Computed values

According to GGA-PBE, OZn (F-43m) has a direction-averaged hole mass mh (harmonic mean) of 0.342 m_0. When OZn (P63mc) is measured, the hole mass is 0.59 m_e (overall value). At the HSE03 level, O2Ti (Pnma) shows a calculated Eg^dir of 4.584 eV. When O2Ti (anatase, I41/amd) is measured, the smallest direct gap is 3.5 eV. According to DFT-LDA, B1 SrTe (+2.4% biaxial strain in the (110) plane) has a cell volume per atom of 36.2 Å³/atom. According to GGA-PBEsol, Al2GaP3 (P3m1) has a wavenumber of the lowest-lying optical phonon at the Brillouin zone centre (negative if imaginary) of 78.42 cm-1, an average lattice thermal conductivity at 300 K of 44.27 W/(m K), a κL (⊥ c, 300 K) of 50.05 W/(m K), a κph ∥ c at 300 K of 32.70 W/(m K) and a κl,avg (300 K, no isotope scattering) of 45.27 W/(m K).